Computed values

Calculations on a bilayer of α-In2Se3-type In2S3 (fourfold side up) on α-In2Se3-type In2S3 (fourfold side down) with its upper layer shifted 5/12 of the cell's long diagonal from AbBcA AcBbA stacking (under a vertical pressure of 1 GPa, sites lettered from the bottom, anions in capitals, AbBcA BaCcB is at 1/3) with r2SCAN+rVV10 (remark: not checked against measurements; a layer's own planes slip at some shifts, so it may keep its form only by symmetry) yield an energy (enthalpy) relative to AbBcA BaCcB stacking of 14.99 meV per unit cell, an interlayer spacing between the facing atomic planes of 2.871 Å and an electrostatic potential step (vacuum above minus below) of 18.3 mV.

Calculations on ZrO2:(La,Nb) in the polar Pca2₁ phase, on 6.25% and 6.25% of cation sites respectively ((001) epitaxial film, biaxial strain of -2%, alloy modelled by one Zr28La2Nb2O64 SQS, spatially uniform switching by oxygen transit through the metal planes, via Pbcm) with r2SCAN meta-GGA (remark: the same calculation in r2SCAN+rVV10 missed its lab check; real films switch at far lower fields) yield an intrinsic coercive field from the path's steepest slope (forward) of 13.4 MV/cm and an intrinsic coercive field from the path's steepest slope (backward) of 12.2 MV/cm.